First-principles data

As5 Ga2 In4 Sb1 (space group P1), neutral arsenic vacancy (site 1 of 5), 24-atom cell, chemical potentials of the pure elements | PET-OMat-S (machine-learned potential) | formation energy 2.19 eV
C1 Cr1 Hf1 N1 (space group P3m1), neutral hafnium vacancy (next to 6 N), supercell size: 48 atoms | PBEsol+DMFT | largest lasting moment of a d shell in the paramagnet 2.508 μB | largest instantaneous moment of a d shell 2.904 μB
Co4 Sc5 Sn1 (space group P4/mmm) | r2SCAN (remark: doubtful: it relaxed to a cell whose proportions differ from the given one's by over 8%) | magnetic moment 0.17 μB per atom
Ga4 Nb1 O16 P2 V1 (space group I$\bar{4}$) | PBEsol0 (remark: doubtful: it includes the strain energy of another functional's geometry) | energy of mixing from Ga2VPO8 and Ga2NbPO8 in the P-4 structure -0.219 meV/atom
Hf1 Si1 W1 (space group Pnma), aluminum at the tungsten position, sublattice concentration 1/8 | PBEsol | density of states within about 0.4 eV of the Fermi level 0.388 states/eV per atom
Hg1 P1 Pd5 (space group P4/mmm), gold at the mercury position, sublattice concentration 1/4 | LDA (remark: doubtful: it includes the strain energy of another functional's geometry) | substitution energy 0.86 eV
Li4Ba2SrCaP4 (space group C2/m) | SevenNet-0 (machine-learned potential) | bulk modulus 45 GPa
C2 K1 Pd1 Rb1 (space group P3m1) | r2SCAN+D3(BJ) | theoretical widest gap near the Fermi level 1.697 eV | theoretical gap between filled and empty levels 1.697 eV
C4 Hf5 N1 (space group Immm), (010)-oriented surface, 6.9 Å thick film | HSE06 | density of states within about 0.2 eV of the Fermi level 0.136 states/eV per atom
Ca2PdAu, (010) film, about 9 Å thick (on the ordered crystal's own axes), with Cu for the outermost Au | r2SCAN (remark: doubtful) | density of states within about 0.2 eV of the Fermi level 0.437 states/eV per atom
Cs4 Fe2 O5 (space group C2/c), germanium at the iron position, sublattice concentration 1/8 | r2SCAN (remark: not the ground state) | lattice constant a 7.446 Å | lattice constant b 18.16 Å | lattice constant c 7.717 Å | mean distance from the doped site to its 4 nearest neighbours 1.773 Å | change in volume per atom 0.031 %
C1 N1 O2 Sc4 (space group I4/mmm), neutral scandium vacancy (next to 2 C, 2 N and 2 O), supercell size: 40 atoms | r2SCAN | density of states within about 0.4 eV of the Fermi level 0.148 states/eV per atom
Ge2 S3 Se5 Sn2 (space group Pm) | r2SCAN+D3(BJ) | electron effective mass 0.46 electron masses
Mg2CdZnSe4 (space group I-42m), I substituting for Se, 1 in 16 | r2SCAN | substitution energy 1.96 eV
NaBS2 (space group R-3c), As substituting for S (2-fold site), 1 in 24 | LDA (remark: doubtful: it includes the strain energy of another functional's geometry) | substitution energy 3.01 eV
In1 Nb3 (space group P4/mmm), (110)-oriented surface, 12.0 Å thick film | optB86b-vdW (remark: doubtful: it includes the strain energy of another functional's geometry) | surface energy 2.05 J/m²